Computed values

PBEsol gives a freestanding sheet of MoO<sub>3</sub> (+1.5% biaxial strain in its plane) a m<sub>e</sub>* of 0.76 m_0.
r²SCAN gives ordered PbZr<sub>0.5</sub>Ti<sub>0.5</sub>O<sub>3</sub> (No. 99) (+2.4% biaxial strain in the (001) plane) (remark: doubtful) a m<sub>e</sub>* of 0.95 m_0.
PBEsol gives W<sub>2</sub>MoO<sub>9</sub> (No. 65) (remark: doubtful: the gap is so narrow that the bands may be inverted) a m<sub>e</sub>* of 0.23 m_0.
PBE+D3(BJ) gives ordered Ga<sub>0.75</sub>Al<sub>0.125</sub>In<sub>0.125</sub>P (No. 6) a m<sub>e</sub>* of 0.12 m_0.
LDA gives InGaAlAs<sub>3</sub> (No. 8) (Cm order with 57% unlike pairs) a m<sub>e</sub>* of 0.04 m_0.
r²SCAN predicts that TiCl<sub>4</sub> (No. 13) (on the lattice of HfCl4) (remark: doubtful) has a m<sub>e</sub>* of 5.39 m_0.
PBE predicts that ordered In<sub>0.5</sub>Al<sub>0.5</sub>BN<sub>2</sub> (No. 6) (+3% biaxial strain in the (010) plane, other dimensions held) (remark: doubtful: the gap is so narrow that the bands may be inverted) has a m<sub>e</sub>* of 0.18 m_0.
GLLB-SC gives HgNI (No. 14) (at 4 GPa) a m<sub>e</sub>* of 0.25 m_0.